Computed values

Crystal; Symmetry; Method; Result
Zr3Ru3Ge2Si; P-62m; r2SCAN meta-GGA; "interband ε2 (0.5 eV) 18; interband ε2 (0.75 eV) 21; interband ε2 (1 eV) 17; interband ε2 (1.25 eV) 20; interband ε2 (1.5 eV) 19; interband ε2 (2 eV) 27"
MgPdCuIn; F-43m; r2SCAN meta-GGA; "interband ε2 (0.5 eV) 33; interband ε2 (0.75 eV) 6.5; interband ε2 (1 eV) 2.6; interband ε2 (1.25 eV) 1.4; interband ε2 (1.5 eV) 0.85; interband ε2 (2 eV) 1.6"
NiThI; C2/m; r2SCAN+rVV10; "interband ε2 (3 eV) 9.3; interband ε2 (5 eV) 7.1"
Y7Ir2Se2; Imm2; r2SCAN meta-GGA; "interband ε2 (0.5 eV) 44; interband ε2 (0.75 eV) 35; interband ε2 (1 eV) 31; interband ε2 (1.25 eV) 26; interband ε2 (1.5 eV) 18; interband ε2 (2 eV) 12"
TaNbNi2B2; Amm2; r2SCAN meta-GGA; "interband ε2 (0.5 eV) 37; interband ε2 (0.75 eV) 37; interband ε2 (1 eV) 35; interband ε2 (1.25 eV) 35; interband ε2 (1.5 eV) 31; interband ε2 (2 eV) 25"
MnRhZn2; Fm-3m; r2SCAN meta-GGA; "interband ε2 (0.5 eV) 35; interband ε2 (0.75 eV) 26; interband ε2 (1 eV) 26; interband ε2 (1.25 eV) 31; interband ε2 (1.5 eV) 26; interband ε2 (2 eV) 22"
LaYRh2; P4/mmm; r2SCAN meta-GGA; "interband ε2 (3 eV) 13; interband ε2 (5 eV) 8.7"
Tb2Mo3Si4; P2_1/c; r2SCAN meta-GGA; "interband ε2 (0.5 eV) 70; interband ε2 (0.75 eV) 35; interband ε2 (1 eV) 31; interband ε2 (1.25 eV) 28; interband ε2 (1.5 eV) 22; interband ε2 (2 eV) 19"
Ba3InSn8; P3m1; r2SCAN meta-GGA; "interband ε2 (3 eV) 11; interband ε2 (5 eV) 3.8"
Y2Au6In; C2/m; r2SCAN meta-GGA; "interband ε2 (0.5 eV) 68; interband ε2 (0.75 eV) 53; interband ε2 (1 eV) 43; interband ε2 (1.25 eV) 33; interband ε2 (1.5 eV) 24; interband ε2 (2 eV) 17"
Ba4SrBi3O12; Im-3m; r2SCAN meta-GGA; "interband ε2 (3 eV) 3.6; interband ε2 (5 eV) 1.4"
WMnRu2; Fm-3m; r2SCAN meta-GGA; "interband ε2 (0.5 eV) 32; interband ε2 (0.75 eV) 30; interband ε2 (1 eV) 32; interband ε2 (1.25 eV) 27; interband ε2 (1.5 eV) 27; interband ε2 (2 eV) 39"
Hf2Ni2Ir2ZnAl; P-4m2; r2SCAN meta-GGA; "interband ε2 (3 eV) 12; interband ε2 (5 eV) 14"
Au3GaSn; P21/m; r2SCAN meta-GGA; "interband ε2 (0.5 eV) 86; interband ε2 (0.75 eV) 58; interband ε2 (1 eV) 43; interband ε2 (1.25 eV) 42; interband ε2 (1.5 eV) 32; interband ε2 (2 eV) 20"
Ti4CON2; P2/m; r2SCAN meta-GGA; "interband ε2 (0.5 eV) 60; interband ε2 (0.75 eV) 32; interband ε2 (1 eV) 23; interband ε2 (1.25 eV) 24; interband ε2 (1.5 eV) 16; interband ε2 (2 eV) 8.5"
La2Pd3Zn2; C2/m; r2SCAN meta-GGA; "interband ε2 (0.5 eV) 66; interband ε2 (0.75 eV) 46; interband ε2 (1 eV) 41; interband ε2 (1.25 eV) 30; interband ε2 (1.5 eV) 20; interband ε2 (2 eV) 13"